Simulation summary

Ba2 F6 Pb1 (space group Immm), under biaxial strain of +1.6% in the (010) plane, other dimensions fixed by DFT (r2SCAN) => computed E_gap 5.35 eV
Y2In3Ga3N8 (space group P3m1), on the lattice of Sc2In3Ga3N8 by BLYP => computed E_gap 0.88 eV
Fe1 La2 O6 Zn1 (space group R-3), pressure: 15 GPa by PBEsol+DMFT => computed E_gap 0.90 eV
chalcopyrite silver indium selenide, uniaxially strained by -3% along [110] by hybrid DFT (HSE06) => computed E_gap 0.98 eV [lab value: unstrained AgInSe2 (chalcopyrite, I-42d): band gap = 1.24 eV]
Ca1 Mg3 N4 Rh4 (space group I4/mmm) by hybrid DFT (HSE06) => computed E_gap 0.00 eV
RhNi2Al3 (space group P4/mmm) by vdW-DF-C09 => computed E_gap 0.00 eV
H1 Mg2 N1 (space group R-3m) by vdW-DF => computed E_gap 1.93 eV
Ba1 F6 Ta2 (space group P-31m) by HISS+SOC => computed E_gap 0.60 eV
As1 Cl3 Sr3 (space group Pm-3m) by hybrid DFT (HSE06) => computed E_gap 2.46 eV
Ge5Si3C6 (space group Cm) by DFT (r2SCAN) => computed E_gap 0.00 eV
Ag1 Ca1 K1 S1 Se1 (space group P-1) by r²SCAN+D3(BJ) => computed E_gap 2.78 eV
Ge1 Si1 (space group Amm2), in the SiSn lattice by MS1 => computed E_gap 0.00 eV [lab value: Si0.5Ge0.5 (alloy, amorphous): optical gap = 1.45 eV (film, hydrogenated a-Si,Ge:H, about 50 at.% Ge, glow discharge, Tauc plot)]